Computed values

r2SCAN+rVV10 run on Np₃Rb₃Se₈Th in C2/m, monoclinic finished: spontaneous magnetization = 0.27 T